Simulation summary

Q: What does PBEsol give for a (100)-oriented film of GeRh (roughly 9 Å in thickness, outermost Ge sites occupied by Si)?
A: The E<sub>vac</sub> − E<sub>F</sub> is 4.95 eV.

Q: What does PBE give for a (110)-oriented surface of InP (6.3 Å thick film)?
A: The surface energy σ is 0.64 J/m².
Experiment gives it a surface energy of 0.86 J/m² ((110) face, fracture surface energy).

Task: estimate the MACE-MPA-0 (machine-learned potential) result for a neutral carbon-on-silicon antisite defect (site 2 of 4) in C<sub>5</sub>MoSi<sub>4</sub> (No. 156) (40-atom cell, chemical potentials of the pure elements).
Answer: energy of formation 3.88 eV

Task: estimate the r²SCAN+rVV10 result for an ultrathin sheet of α-Hg<sub>2</sub>MoO<sub>4</sub> (1 monolayer).
Answer: E<sub>vac</sub> − E<sub>CBM</sub> 4.62 eV

Task: estimate the LDA result for a (010)-oriented surface of ordered NiGe<sub>0.5</sub>Si<sub>0.5</sub> (No. 26) (11.2 Å thick film).
Answer: electronic DOS in a window of about ±0.2 eV centered on the Fermi energy 0.502 states/eV per atom

Task: estimate the EAM (force field) result for γ-AlTi (No. 123).
Answer: volume 16.7 Å3/atom

Q: What does PBE+D3(BJ) give for a (0001)-oriented surface of hcp Cu (No. 194) (19.1 Å thick film)?
A: The surface energy σ is 2.15 J/m².
Measurements on Cu (fcc, Fm-3m) find a mean surface energy of 1.75 J/m².

Q: What does PBE give for a (110)-oriented surface of AlCoNi (No. 216) (7.8 Å thick film)?
A: The E<sub>vac</sub> − E<sub>F</sub> is 4.60 eV.

Q: What does LDA give for a (11-20)-oriented surface of CuPt-ordered GaAs<sub>0.5</sub>Sb<sub>0.5</sub> (4.2 Å thick film)?
A: The E<sub>vac</sub> − E<sub>CBM</sub> is 4.06 eV.

Task: estimate the PBEsol result for a neutral selenium-on-tellurium antisite defect (site 1 of 6) in SeTe<sub>11</sub> (No. 1) (36-atom host supercell).
Answer: average outward movement of the atoms coordinating the defect site -0.091 angstrom and maximum displacement of a host atom from its unrelaxed position 0.106 angstrom

Q: What does PBE give for a (10-10)-oriented surface of Al<sub>3</sub>Cu<sub>2</sub> (No. 164) (10.8 Å thick film)?
A: The surface energy σ is 1.37 J/m².

Task: estimate the PBE result for a (001) film of NbC (about 11 Å thick, with Ta for the outermost Nb).
Answer: average nearest-neighbor distance 2.178 angstrom, separation of the outermost nuclei along the surface normal 9.105 angstrom and distance from a substituted site to the nearest host atom in the film 2.094 angstrom

Task: estimate the WC result for ordered Sn<sub>0.125</sub>Ge<sub>0.25</sub>Si<sub>0.625</sub> (No. 38) (remark: doubtful: it includes the strain energy of another functional's geometry).
Answer: ΔH<sub>mix</sub> relative to Ge<sub>3</sub>Si<sub>5</sub> (Amm2) and Sn<sub>3</sub>Si<sub>5</sub> (Amm2) 12.27 meV per atom

Task: estimate the PBEsol result for Cd<sub>2</sub>Hg<sub>3</sub>MgS<sub>6</sub> (No. 8).
Answer: average electron effective mass 0.05 mₑ

Q: What does PET-OMAD-S (machine-learned potential) give for Al8Sb3As3Bi2 (Fmm2)?
A: The modulus of rigidity (Hill average) is 27.98 GPa, the VRH Young's modulus is 71.44 GPa, the maximum zone-centre vibrational frequency of the computational cell is 344.4 cm⁻¹, the ΔH<sub>mix</sub> relative to Al<sub>4</sub>Sb<sub>3</sub>Bi (P-4m2) and Al<sub>4</sub>As<sub>3</sub>Bi (P-4m2) is 13.96 meV per atom, the Poisson's ratio (Voigt–Reuss–Hill average) is 0.277 and the longitudinal wave velocity of the polycrystalline aggregate is 4.410 km s⁻¹.

Q: What does rev-vdW-DF2 give for ordered PdSe<sub>0.5</sub>S<sub>1.5</sub> (No. 7) (remark: doubtful: it relaxed to a cell whose proportions differ from the given one's by over 8%)?
A: The electronic DOS in a window of about ±0.4 eV centered on the Fermi energy is 0.343 states/eV per atom.